Relaxed structures from a DFT study of the gas-phase protolysis RhClF2 + HF → RhF3 + HCl

They can include metastable forms and fragments. Learned potentials proposed many of the starting structures.

A free molecule (3 F and 1 Rh atoms, singlet), relaxed in ωB97X-D3(BJ):
4
pbc="F F F"
Rh -0.23 -0.261 0.236
F 0.479 1.007 1.333
F -1.331 0.491 -1.004
F 1.082 -1.237 -0.565

The reactants' complex (1 Cl, 3 F, 1 H and 1 Rh atoms, triplet), relaxed in ωB97X-D3(BJ):
6
pbc="F F F"
Rh -0.401 0.187 0.307
Cl -1.041 1.303 2.068
F -2.04 -0.303 -0.292
F 1.419 0.446 0.548
F 0.589 -0.924 -1.439
H 1.474 -0.708 -1.192
